Mg2SnGeO6 [R3]; DFT-r2SCAN (remark: doubtful); hole effective mass mh* harmonically averaged over directions: 1.874 m_0
TaVNb2O10 [No. 1]; DFT-r2SCAN (remark: doubtful); hole effective mass mh* harmonically averaged over directions: 2.048 m_0
YScTa2O8 [No. 3]; DFT-PBE (remark: doubtful); hole effective mass mh* harmonically averaged over directions: 2.801 m_0
Al2GaB3N3P3 [No. 157]; DFT-r2SCAN; hole effective mass mh* harmonically averaged over directions: 0.385 m_0
GaAl4P5 [No. 44]; DFT-r2SCAN; hole effective mass mh* harmonically averaged over directions: 0.337 m_0
SnGe2N4 [No. 11]; DFT-r2SCAN (remark: doubtful); hole effective mass mh* harmonically averaged over directions: 5.806 m_0
Sc2InAlN4 [No. 47]; DFT-PBE; hole effective mass mh* harmonically averaged over directions: 0.332 m_0; modulus of rigidity (Hill average): 134.4 GPa; Hill-averaged Young's modulus: 327.4 GPa; frequency of the highest optical mode at Γ in the computed cell: 637.3 1/cm
Mg4I7Br [No. 156]; PBE+D3(BJ); hole effective mass mh* harmonically averaged over directions: 0.694 m_0; modulus of rigidity (Hill average): 10.48 GPa; Hill-averaged Young's modulus: 26.23 GPa; frequency of the highest optical mode at Γ in the computed cell: 271.0 1/cm; enthalpy of mixing ΔH_mix from the P-3m1 end members MgBr2 and MgI2: 6.115 meV/atom; Poisson's ratio from the Hill-averaged bulk and shear moduli: 0.251
Ga4Se3S [No. 8], two-dimensional crystal, 4 layers; rVV10; hole effective mass mh* harmonically averaged over directions: 2.014 m_0
H4MgCdO4 [No. 12]; r²SCAN+D4 (remark: doubtful); hole effective mass mh* harmonically averaged over directions: 1.200 m_0
CsPbBrCl2 perovskite [No. 123]; DFT-PBE; hole effective mass mh* harmonically averaged over directions: 0.209 m_0; modulus of rigidity (Hill average): 8.83 GPa; Hill-averaged Young's modulus: 23.21 GPa; frequency of the highest optical mode at Γ in the computed cell: 100.8 1/cm; Poisson's ratio from the Hill-averaged bulk and shear moduli: 0.313
CdZn3SeSTe2 [Cm]; PBE+D3(BJ); hole effective mass mh* harmonically averaged over directions: 0.202 m_0; enthalpy of mixing ΔH_mix from the Cmm2 end members CdZn3Se2Te2 and CdZn3S2Te2: 0.313 meV/atom
Sb8S6TeSe5 [No. 6]; DFT-r2SCAN; hole effective mass mh* harmonically averaged over directions: 1.136 m_0
NaLiH4N2 [No. 43]; revPBE+D3(BJ); hole effective mass mh* harmonically averaged over directions: 1.236 m_0
GaAl3Sb2As2 [Amm2]; r²SCAN+D3(BJ); hole effective mass mh* harmonically averaged over directions: 0.184 m_0
InGaAl2Sb4 [No. 121]; TPSS; hole effective mass mh* harmonically averaged over directions: 0.099 m_0; enthalpy of mixing ΔH_mix from the P-4m2 end members InAlSb2 and GaAlSb2: -0.761 meV/atom
Mo2TeSSe2, two-dimensional crystal; DFT-r2SCAN; hole effective mass mh* harmonically averaged over directions: 0.616 m_0; mixing energy relative to isostructural MoSSe and MoTeSe sheets: 1.887 meV/atom
MoO3-II, two-dimensional crystal, 1 layer; vdW-DF-cx; hole effective mass mh* harmonically averaged over directions: 1.176 m_0
Cu2InAlO4 [R-3m]; DFT-PBE (remark: doubtful); hole effective mass mh* harmonically averaged over directions: 1.486 m_0
SnWO5 [No. 26]; r²SCAN+SOC; hole effective mass mh* harmonically averaged over directions: 4.703 m_0
Sc4HfZrO10 [No. 38]; DFT-PBE; hole effective mass mh* harmonically averaged over directions: 1.603 m_0
Cd6TeSSe4 [No. 8]; DFT-PBEsol; hole effective mass mh* harmonically averaged over directions: 0.166 m_0; enthalpy of mixing ΔH_mix from the Cm end members Cd3SSe2 and Cd3TeSe2: 1.060 meV/atom
Mg2Pt3O8 [No. 166]; DFT-PBEsol; hole effective mass mh* harmonically averaged over directions: 1.968 m_0; modulus of rigidity (Hill average): 43.06 GPa; Hill-averaged Young's modulus: 117.2 GPa; single-crystal elastic constant C11: 250.7 GPa; single-crystal elastic constant C12: 103.4 GPa
Ti2N2O [No. 36]; DFT (LDA) (remark: doubtful); hole effective mass mh* harmonically averaged over directions: 1.746 m_0
InGaAlP3 [No. 156]; DFT (LDA); hole effective mass mh* harmonically averaged over directions: 0.207 m_0
CsK3Br4 [No. 229]; DFT-r2SCAN; hole effective mass mh* harmonically averaged over directions: 1.469 m_0
SnSiC2 [No. 122]; rev-vdW-DF2; hole effective mass mh* harmonically averaged over directions: 0.424 m_0
WMoO6 [No. 31], two-dimensional crystal, 1 layer; r²SCAN+rVV10; hole effective mass mh* harmonically averaged over directions: 1.154 m_0
Sc8AlGaN10 [No. 166]; DFT-PBE (remark: doubtful: the gap is so narrow that the bands may be inverted); hole effective mass mh* harmonically averaged over directions: 0.546 m_0
AlInB2O6 [No. 148]; AM05; hole effective mass mh* harmonically averaged over directions: 2.622 m_0; frequency of the highest optical mode at Γ in the computed cell: 1241 1/cm
SnPtS4 [No. 12], two-dimensional crystal, 2 layers; vdW-DF; hole effective mass mh* harmonically averaged over directions: 0.526 m_0
ZnPS3 [No. 12], two-dimensional crystal, 3 layers; BLYP+D3; hole effective mass mh* harmonically averaged over directions: 0.483 m_0